NF3 on Si(100)-(2×1) with each dimer atom capped by a single H, coverage 0.85 per nm², reacted: split into NF (on Si) and 2 × F (on Si), 2 F-N bonds opened by rev-vdW-DF2//r2SCAN+rVV10 (remark: not checked against measurements; other products may be lower) -> ΔE_ads, reactive, from the gas phase (exothermic < 0) -6.68 eV
Al(NMe2)3 adsorbed on amorphous Al2O3 with 7.2 OH per nm², coverage 0.90 per nm², reacted: AlC6H19N3 (with H from the surface, on Al and O) by rev-vdW-DF2//r2SCAN+rVV10 (remark: not checked against measurements; one small patch, and a learned potential made the glass; counts from the monomer, though the vapour can be largely dimers; the surface is metastable, as it has a lower form; other products may be lower) -> ΔE_ads, reactive, from the gas phase (exothermic < 0) -3.03 eV
BuNH2 adsorbed on hydroxylated anatase TiO2(001), with 4.7 terminal OH per nm², coverage 0.78 per nm², reacted: C4H12N (with H from the surface, unbound) by ωB97M-V//r2SCAN+rVV10 (remark: not checked against measurements; the real surface's reconstruction is left out; other products may be lower) -> ΔE_ads, reactive, from the gas phase (exothermic < 0) -1.30 eV
Si2H6 on bare beta-Ga2O3(010), coverage 0.73 per nm², reacted: split into Si2H5 (on O) and H (on Ga), 1 Si-H bond opened by HSE06-D3//r2SCAN+rVV10 (remark: not checked against measurements; the surface is metastable, as it has a lower form; other products may be lower) -> ΔE_ads, reactive, from the gas phase (exothermic < 0) -2.77 eV
Hf(NMe2)4 adsorbed on Ge(100)-(2×1), with one Cl on each dimer atom, coverage 0.78 per nm², reacted: HfC8H24N4Cl (with Cl from the surface, on Ge) by rev-vdW-DF2//r2SCAN+rVV10 (remark: not checked against measurements; other products may be lower) -> ΔE_ads, reactive, from the gas phase (exothermic < 0) -1.07 eV
GaMe3 adsorbed on Ir(111), with a quarter layer of O in fcc hollows (2×2), coverage 0.98 per nm², reacted: split into GaCH3 (on Ir) and 2 × CH3 (on Ir), 2 Ga-C bonds opened by vdW-DF2 (remark: not checked against measurements; other products may be lower) -> ΔE_ads, reactive, from the gas phase (exothermic < 0) -2.03 eV
TiCl4 on the wurtzite ZnO (10-10) surface, bare, coverage 0.75 per nm², reacted: split into TiCl3 (on O and Zn) and Cl (on Zn), 1 Ti-Cl bond opened by r2SCAN+rVV10 (remark: not checked against measurements; other products may be lower) -> ΔE_ads, reactive, from the gas phase (exothermic < 0) -3.44 eV
ClF3 on hydroxylated α-cristobalite SiO2(101) with 4.9 Q3 silanols per nm², coverage 0.61 per nm², reacted: split into OHF2Cl (with OH from the surface, unbound) and F (on Si), 1 Cl-F bond opened by rev-vdW-DF2//r2SCAN+rVV10 (remark: the same calculation in r2SCAN+rVV10 missed its lab check; other products may be lower) -> ΔE_ads, reactive, from the gas phase (exothermic < 0) -1.00 eV